DFT results

Task: estimate the optB88-vdW//rev-vdW-DF2 result for the surface reaction O<sub>2</sub>(ad) → 2 O(ad) on Ru(0001) with coadsorbed CO (5.9 nm⁻²) (slab area 1.02 × 10⁻¹⁴ cm² per cell) (remark: the same calculation in rev-vdW-DF2 missed its lab check on clean surfaces' barriers; an adsorbed state may be short-lived; no saddle, as the path falls straight to the products).
Answer: energy of the proposed path's top above the adsorbed reactant 0.07 eV

Task: estimate the r2SCAN+rVV10//rev-vdW-DF2 result for the reaction N2H4* → NH2NH* + H* on Ir(111) precovered with 2.9 CH2CHCH2 per nm² (1.03 nm² cell) (remark: the same calculation in rev-vdW-DF2 missed its lab check on clean surfaces' barriers; any barrier to entering the layer is left out).
Answer: energy of the transition state relative to the gas-phase reactant -0.71 eV

Task: estimate the LDA on r2SCAN+rVV10 geometries result for an unsupported orthorhombic GeO<sub>2</sub>(100) film (α-PbO<sub>2</sub> type, Pbcn, 6 cation layers) (Miller indices referred to a 4.3 × 5.3 × 4.8 Å cell, 1 HF adsorbed per 25 Å² surface cell on each side) (remark: not checked against measurements).
Answer: surface energy (mean of both faces, relative to the crystal and free HF at 0 K) 0.37 J/m², energy relative to the bulk rutile (P42/mnm) phase and free HF at 0 K 189.6 meV per cation, energy of the crystal that it was cut from relative to the bulk rutile (P42/mnm) phase 91.3 meV per cation and energy change from the bare film (per HF taken up, negative if favorable) -2.450 eV

Task: estimate the PBEsol result for rock salt ZnO with Al on 12.5% of the cation sites and compensating vacancies on 6.25% of the cation sites (stress-free, one quasi-random Zn39Al6O48 cell) (remark: the same calculation in r2SCAN+rVV10 missed its lab check).
Answer: energy relative to the wurtzite phase 127.7 meV per formula unit

Task: estimate the harmonic transition-state theory on r2SCAN+rVV10//rev-vdW-DF2 result for the reaction Al(Me-amd)(C<sub>2</sub>H<sub>5</sub>)* → Al(C<sub>2</sub>H<sub>5</sub>)* + Me-amd* on Al-terminated NiAl(100) (Me-amd: N,N'-dimethylacetamidinate) (remark: the same calculation in rev-vdW-DF2 missed its lab check on barriers).
Answer: log10 of the forward rate constant in s⁻¹ (200 °C) 4.1, log10 of the forward rate constant in s⁻¹ (300 °C) 5.8, log10 of the forward rate constant in s⁻¹ (400 °C) 7.1 and log10 of the backward rate constant in s⁻¹ (300 °C, per site at unit coverages) 4.7

Task: estimate the harmonic transition-state theory on RPBE//rev-vdW-DF2 result for the reaction SiCl3I* → SiCl3* + I* on Si/Ti-terminated Ti5Si3(0001) (remark: the program warned about an electronic state; it probably has a faster way to split).
Answer: log10 of the forward rate constant in s⁻¹ (200 °C) 9.5, log10 of the forward rate constant in s⁻¹ (300 °C) 10.1, log10 of the forward rate constant in s⁻¹ (400 °C) 10.4, log10 of the backward rate constant in s⁻¹ (300 °C, per site at unit coverages) -9.3 and log10 of the reaction probability per collision from the gas (300 °C) 0.0

Q: What does HSE06 on r2SCAN geometries give for an O atom (bonded to 1 In and 3 Ga; 3.97 Å from the defect) at an O vacancy holding two H (charge +2; as one H on metal and a hydroxyl; the missing O was bonded to 2 In and 1 Ga; nearest metals Ga at 1.8 Å, In at 2.3 Å, In at 2.9 Å, In at 3.7 Å and Ga at 3.7 Å) in amorphous In-Ga mixed oxide with a molar In-to-Ga ratio of 1:1 (remark: such values missed their lab check; a learned potential made the glass)?
A: The quadrupole coupling C_Q of ¹⁷O is 2.02 MHz.

Task: estimate the PBEsol on r2SCAN geometries result for an In atom occupying an Ni site in amorphous Ni<sub>50</sub>Zr<sub>50</sub> (averaged over the different sites) (remark: not checked against measurements; a learned potential made the glass; only 1 site gave a value; sites were chosen for an easy hop of the host's atom).
Answer: binding energy to a neighbouring Ni vacancy (positive if they attract) 0.18 eV and barrier to hop into a neighbouring Ni vacancy 0.35 eV

Q: What does ωB97X-D3(BJ) give for the transition state of the gas-phase protolysis SiH2Br2 + H2 → SiH3Br + HBr (singlet path)?
A: The Si-Br distance (breaking bond) is 2.60 Å, the Si-Br Mayer bond order (breaking bond) is 0.64, the H-H distance (breaking bond) is 0.90 Å, the H-H Mayer bond order (breaking bond) is 0.46, the Si-H distance (forming bond) is 1.68 Å and the Si-H Mayer bond order (forming bond) is 0.42.

Task: estimate the r2SCAN with HSE06 band edges result for Sc on Al's site in alpha-AlF3 (R-3c) (remark: less sure for a partly filled d or f shell; the host's gap may be too narrow).
Answer: transition level above valence band (0/-1) 10.18 eV and transition level below conduction band (0/-1) 0.34 eV

Q: What does B3LYP-D4/C-PCM give for the fifth intermediate in the aqueous cleavage of the Si-N bond of Si(NH2)F2-NHSiH3 (a cluster model of silicon nitride) by HF with H3PO4 (3 further explicit waters, etchant at 1 mol/L, its parts already together, associative path; at this point: adduct)?
A: The Si-N distance (bond to the leaving group) is 1.927 Å, the Si-O distance (new bond) is 1.804 Å and the angle between the new bond and the bond to the leaving group is 91 degrees.

Task: estimate the r2SCAN+rVV10 result for WCl<sub>5</sub> on aminated m-HfO<sub>2</sub>(001) (3.8 bridging NH<sub>2</sub> and 3.8 bridging OH per nm²) (molecular adsorbate, areal density 0.95 nm⁻²) (remark: not checked against measurements; partly dissociated, with a bond stretched by over 18%; the surface is metastable, as it has a lower form).
Answer: adsorption energy (negative if bound) -2.06 eV

Task: estimate the PBEsol on HSE06 geometries result for Ca on Ga's site next to Fe on Ga's site in wurtzite GaN (P63mc) (charge -1, spin 5/2, about Cs symmetry, nucleus: Ga with 4 N at 1.89 to 1.97 Å, 3.29 Å from the atom with the most spin, mean of 2 alike) (remark: the isotropic part lacks core polarization).
Answer: isotropic ⁶⁹Ga hyperfine coupling a 10.9 MHz and axial ⁶⁹Ga hyperfine coupling b (A∥ = a + 2b) 0.99 MHz

Task: estimate the r2SCAN-D4//rev-vdW-DF2 result for gaseous Zn2(S2CNEt2)4 in the saturated vapor over solid Zn2(S2CNEt2)4 (crystal of discrete molecules packed in P21/c, 2 f.u. in the primitive cell) (remark: the same calculation in rev-vdW-DF2 missed its lab check on differences between like compounds; melting and decomposition are ignored; this method overstates metal-organics' vapor pressures, on average over tenfold).
Answer: mole fraction (at the temperature where the vapor pressure is 1 Torr) 8.1e-06

Q: What does r2SCAN+rVV10 give for polar Pca2₁ HfO<sub>2</sub> with cation-site fractions of 6.25% Ba and 12.5% Nb (mechanically free, single SQS configuration Hf<sub>26</sub>Nb<sub>4</sub>Ba<sub>2</sub>O<sub>64</sub>, uniform polarization flip, spacer layers turn polar and polar layers turn into spacers)?
A: The volume per cation site (at the transition state) is 36.13 Å³ and the theoretical band gap (at the transition state) is 3.12 eV.

Q: What does harmonic transition-state theory on r2SCAN+rVV10//rev-vdW-DF2 give for the reaction Ni(tmeda)Cl2* + Si* → Ni(tmeda)Cl* + SiCl* on Ni/Si-terminated NiSi(010) (axes b < a < c) (tmeda: tetramethylethylenediamine) (remark: the same calculation in rev-vdW-DF2 missed its lab check on barriers; only an estimate, as no saddle converged; further bonds break past the saddle)?
A: The log10 of the backward rate constant in s⁻¹ (300 °C, per site at unit coverages) is 5.3.

Task: estimate the PBEsol result for the band of the Zr-O stretch of O bonded to Hf and Zr (mixed with the symmetric Hf-O stretch of O bonded to Hf and Zr; the higher in wavenumber of 2 such; one mode per cell) at the reacting site after the step O-H* + O-HfCl3* → (O)2HfCl2* + HCl (earlier: HfCl4 binds at O-H and loses Cl as HCl) on OH-terminated monoclinic ZrO<sub>2</sub>(-111) (4.5 bridging OH nm⁻²) (computational cell 1.3 nm² in area) (remark: not checked against measurements; the product may have lower forms; rough, from few k-points).
Answer: infrared intensity (per cell, summed over both in-plane directions) 110 km/mol

Task: estimate the r2SCAN+rVV10 result for polar Pca2₁ HfO<sub>2</sub> with cation-site fractions of 3.12% Mg and 3.12% W (zero external stress, random alloy modelled by one Hf<sub>30</sub>MgWO<sub>64</sub> SQS).
Answer: volume per cation site 32.98 Å³ and mean polar displacement of the anions from their fluorite sites 0.282 Å

Task: estimate the PBEsol result for Pt randomly substituted for Al in PtAl<sub>2</sub> (Fm-3m) (5.8 defects per 100 lattice sites, i.e. 9% of the Al sublattice).
Answer: root-mean-square displacement of the atoms from their lattice sites 0.11 Å and largest principal strain against the perfect crystal at equal volume (in any cell, uncertain by up to 2 points) 0.7 %

Task: estimate the r2SCAN+rVV10 result for the reaction ZrCl4 → ZrCl3* + Cl* (dissociative adsorption) on SiO<sub>2</sub>(0001) (α-quartz, bare, siloxane termination) (simulation box cross-sectional area: 1.44 nm2) (remark: not checked against measurements).
Answer: adsorption energy before reaction (negative if bound) -0.41 eV and reaction energy (from the separated reactants to the product, at the best site found) 2.99 eV

Task: estimate the ωB97M-V/SMD//B3LYP-D4 result for the aqueous cleavage of the Ge-H bond of GeH3-H by F⁻ with NH4⁺ (3 additional explicit water molecules, 1 M preassociated etchant, direct pathway without adduct formation) (remark: this method missed its lab check).
Answer: Gibbs energy of the reactant complex relative to the separated reactants (25 °C) 29.1 kJ/mol, Gibbs energy of the transition state relative to the separated reactants (Ge-F forms, Ge-H breaks and H transfer, 25 °C) 148.7 kJ/mol and Gibbs energy of the product complex relative to the separated reactants (25 °C) 42.5 kJ/mol

Task: estimate the B3LYP-D4/C-PCM result for acid hydrolysis of the Hf–O bond in the HfO<sub>2</sub> cluster model Hf(OH)<sub>3</sub>-OHf(OH)<sub>3</sub> by aqueous H<sub>3</sub>O⁺ (4 additional explicit water molecules, 1 M etchant, hydrolysis) (remark: this method missed its lab check; the metal has fewer neighbors than in many solids, so may react far more easily than its film; the metal may hold too few waters; ωB97M-V's barriers on metals are below measured ones; forms with a further bridge, which can be much lower, were left out).
Answer: Gibbs energy rise at 25 °C (between the two points that set ωB97M-V's barrier) 50.2 kJ/mol

Q: What does r2SCAN+rVV10 give for polar Pca2₁ HfO<sub>2</sub> with cation-site fractions of 9.38% Y and 9.38% V (zero external stress, random alloy modelled by one Hf<sub>26</sub>Y<sub>3</sub>V<sub>3</sub>O<sub>64</sub> SQS)?
A: The volume per cation site is 33.70 Å³ and the mean polar displacement of the anions from their fluorite sites is 0.206 Å.

Q: What does PBE0-D3(BJ)/SMD//B3LYP-D4 give for Si–O bond cleavage in the low-k organosilicate cluster model Si(OSiH<sub>3</sub>)(CH<sub>3</sub>)<sub>2</sub>–OSiH<sub>3</sub> by two HF molecules in aqueous solution (3 additional explicit water molecules, 1 M preassociated etchant, direct pathway without adduct formation) (remark: this method missed its lab check)?
A: The Gibbs energy barrier at 25 °C (largest rise from the reactants or any minimum reached first) is 82.9 kJ/mol and the log10 of the Eyring rate per bond in s⁻¹ (25 °C, 1 mol/L of preassociated etchant) is -1.7.

Task: estimate the rev-vdW-DF2 result for an ordered monolayer of the carboxylic acid C5H10O2 (R-COOH → RCOO* + ½ H2, R = butyl) on clean Pt(111) (packing density 3.75 molecules/nm², 1 per supercell) (remark: this kind of calculation missed its lab check; such changes were mostly too negative).
Answer: change in work function on coating -1.60 eV

Q: What does r2SCAN+rVV10 give for a parallel bilayer of CdI2-type ZnCl2 on GaS in AbbA CaB stacking (anion positions in capital letters, lowest plane first, strained to remove the lattice mismatch) (remark: not checked against measurements)?
A: The valence band maximum relative to the vacuum above (at 0.27 of the way from Γ to K) is -6.411 eV, the share of the valence band maximum on layer 1 from the bottom is 97 %, the share of the valence band maximum on layer 2 from the bottom is 3 %, the conduction band minimum relative to the vacuum above (at M) is -3.637 eV, the share of the conduction band minimum on layer 1 from the bottom is 97 % and the share of the conduction band minimum on layer 2 from the bottom is 3 %.

Task: estimate the r2SCAN on r2SCAN+rVV10 geometries result for a surface O atom (bonded to 2 Al, and to Ga of the adsorbate; accepting an H bond from O; 0.1 Å above the adsorbate-free surface's top heavy atom) beside the adsorbed product of the step O-H* + Ga2Cl6 → O-Ga2Cl5* + HCl on (0001)-oriented α-Al<sub>2</sub>O<sub>3</sub> with its surface hydroxylated to 15.3 bridging OH per nm² (0.73 nm⁻² coverage) (remark: the product may have lower forms).
Answer: Bader charge of O (ground state) -1.47 e and Bader charge of O (with the core hole, counting its charge) -0.86 e

Task: estimate the rev-vdW-DF2 result for Al(CH3CH(CH2)CH3)(dmap) adsorbed on Al/Cu-terminated θ-CuAl2(101) (dmap: 1-dimethylamino-2-propoxide).
Answer: C-O bond length within the adsorbate 1.45 Å, Al-N bond length within the adsorbate 2.10 Å and longest C-N bond length within the adsorbate 1.49 Å

Q: What does r2SCAN+rVV10 give for (0001)-oriented wurtzite Al<sub>0.67</sub>Sc<sub>0.33</sub>N between shorted (111)-oriented platinum electrodes (8 cation planes thick, ordered alloy with zigzag chains of the rarer cation, fcc Pt strained to fit the film, abrupt single-domain model, with Sc in place of all the outermost cations at its top interface) (remark: not checked against measurements; such voltages were far off in lab checks, mostly with the wrong sign)?
A: The built-in voltage (top electron barrier minus bottom, at zero displacement field) is 0.62 V.

Task: estimate the PBE0-D3(BJ)//ωB97X-D3(BJ) result for the homogeneous gas-phase protolytic reaction between Sn(CH<sub>3</sub>)<sub>4</sub> and HCOOH producing Sn(HCOO)(CH<sub>3</sub>)<sub>3</sub> and CH<sub>4</sub>.
Answer: reaction enthalpy at 298 K -89.8 kJ/mol

Q: What does HSE06 give for C on Si's site with added H near the interface of pseudomorphic Si0.75Ge0.25 on Si(001) (3.4 Å into the Si from interface 1) (remark: one site in one model; this method missed its lab check)?
A: The isotropic Si-29 hyperfine coupling of the atom with the most spin (charge state 0) is -130.4 MHz.

Task: estimate the r2SCAN on r2SCAN+rVV10 geometries result for an O atom (bonded to C and Si, and to Ti of the surface; O-C 1.43 Å, O-Si 1.70 Å, O-surface Ti 2.21 Å) of intact adsorbed Si(OEt)4 on bare TiN (100) substrate (0.86 nm⁻² coverage).
Answer: Bader charge of O (ground state) -1.38 e